Crystal & Symmetry & System & Method & Remark & Result \\
\hline
amorphous Ti72N18O10 & - & melt-quenched, atoms at rest & PBEsol + Kubo-Greenwood & the same calculation in r2SCAN missed its lab check on glasses; a learned potential made the glass & residual resistivity 194 μΩ cm \\
NiSi$_{2}$ & Fm$\bar{3}$m, cubic & random substitution of silicon by aluminum, concentration 18% on the silicon sublattice, 12.1 per 100 sites overall, frozen ions, orientationally averaged & LDA + Kubo-Greenwood on PBEsol geometries & over 15% unsure, as the sampled cells differ; the extrapolation to zero broadening is over 20% unsure; functionals differ widely on it & residual resistivity 11.4 μΩ cm; residual resistivity per defect concentration 0.94 μΩ cm per % of sites \\
CoSi$_{2}$ & Fm$\bar{3}$m, cubic & random substitution of silicon by cobalt, defects on 2.9 out of 100 sites in the crystal or 4% of silicon positions, ferromagnetic start, no atomic motion, orientational average, majority and minority spins conducting in parallel & LDA + Kubo-Greenwood on PBEsol geometries & spin mixing could raise it & residual resistivity 76.9 μΩ cm; residual resistivity per defect concentration 27 μΩ cm per % of sites \\
W & Im$\bar{3}$m, cubic & random substitution of tungsten by palladium, 12.0 defects per 100 lattice sites, static lattice, directionally averaged & PBEsol + Kubo-Greenwood & - & residual resistivity 65.6 μΩ cm; residual resistivity per defect concentration 5.5 μΩ cm per % of sites \\